At the CAM-B3LYP level, Li2V2Se3S (P3m1) shows a calculated minimum direct energy gap of 2.738 eV.